crystal  symmetry  system  method  remark  result  experiment
body-centered cubic V (111) surface  -  film 12.0 angstroms in thickness  GGA-PBEsol  -  surface energy 3.00 J/m²  V (bcc, Im-3m): mean surface energy 2.5 J/m²
YSi2TaO8  I-4m2  -  GGA-PBEsol  -  static dielectric constant 12.5  -
CuFeO  P4/nmm  nanosheet, N = 2 layers  HSE06  not the ground state; doubtful  work function 3.95 eV  -
In3Se4  R-3m  -  LDA  -  density of states within about 0.4 eV of the Fermi level 0.184 states/eV per atom  -
Al7Nb6  R-3m  Hg_Al (6-fold site), 1/28 substitution  r2SCAN+rVV10  -  density of states within about 0.4 eV of the Fermi level 0.547 states/eV per atom  -
AgCeSi2 (001) surface  Cmcm  film 8.3 angstroms in thickness  GGA-PBEsol  -  density of states within about 0.2 eV of the Fermi level 1.941 states/eV per atom; spin polarisation near the Fermi level 60.30 %; largest spin moment on one atom 0.733 μB  -
PdNb6Ta5 (001) surface  Immm  film 20.6 angstroms in thickness  HSE06  -  work function 4.64 eV  -
Nb4TaSr2O9  P4/mmm  N_O (next to 2 Ta), 1/18 substitution  r²SCAN  -  substitution energy 2.41 eV  -